First-principles data

Calculations on Hf$_2$LiNa$_3$O$_6$ (C2/m) with r2SCAN yield an EFG V$_{zz}$ (Li) of 0.028 ×10²¹ V/m², an asymmetry parameter of the electric field gradient at Li of 0.14, a Li quadrupolar coupling constant C$_Q$ (absolute value) of 0.027 MHz, a highest zero-field quadrupole resonance frequency of the Li nuclei of 0.014 MHz, an EFG V$_{zz}$ (Hf) of 10.1 ×10²¹ V/m² and an asymmetry parameter of the electric field gradient at Hf of 0.08.

With r2SCAN, we obtain for Ta$_3$Se$_4$ (C2/m) (remark: metallic, and in good metals electrons carry most of the heat) a B/G of 1.63, a P-wave velocity V$_P$ of 4.20 km s⁻¹, a S-wave velocity V$_S$ of 2.44 km s⁻¹, a v$_m$ of 2.70 km s⁻¹, a Debye temperature (Θ$_D$) of 297 K and a minimum lattice contribution to the thermal conductivity of 0.69 W m-1 K-1.

Calculations on Ag$_4$Mg$_9$La$_{11}$ (Cmmm) with r2SCAN yield a net magnetic moment μ of 0.02 μB per atom.

Calculations on Ti$_2$ON$_2$ (P1) with r2SCAN yield an electron effective mass at 10° from the normal to the bc plane of 0.90 m_e, an effective mass m$_n$* for electrons 10° away from [011] of 0.96 m_e and an effective mass m$_n$* for electrons 3° away from [01−1] of 1.2 m_e.

With r2SCAN, we obtain for Cu$_5$Pd$_2$Fe (Pbam) a Fe 3d orbital occupancy per atom of 6.5, an iron 3d band centre (filled states only, Fermi level at zero) of -3.77 eV, a Pd 4d orbital occupancy per atom of 9.4, a palladium 4d band centre (filled states only, Fermi level at zero) of -3.41 eV, a Cu 3d orbital occupancy per atom of 9.8 and a copper 3d band centre (filled states only, Fermi level at zero) of -2.71 eV.

With r2SCAN, we obtain for ScPtP (P21/m) a partial DOS of Sc 3d states at E$_F$ per eV and Sc atom of 0.30, a partial DOS of Pt 5d states at E$_F$ per eV and Pt atom of 0.11 and a partial DOS of P 3p states at E$_F$ per eV and P atom of 0.082.

With r²SCAN+U, we obtain for bloedite-type Na$_2$Fe(SO$_4$)$_2$·4H$_2$O an O 2p orbital occupancy per atom of 5.0 and a band center ε_2p − E$_{VBM}$ of occupied O states of -4.82 eV.

With r2SCAN, we obtain for Al$_2$RhSc (Cmcm) an unscreened Drude plasma frequency ħω_p of 4.61 eV, a lowest unscreened intraband plasma energy over electric-field directions of 4.39 eV, a lowest plasmon energy of 15.74 eV, a Q$_{LSP}$ (−ε′/ε″) at 633 nm of 0.25, a total solar absorptance of an opaque surface of 40 % and a T$_{lum}$ (film thickness 10 nm) of 31 %.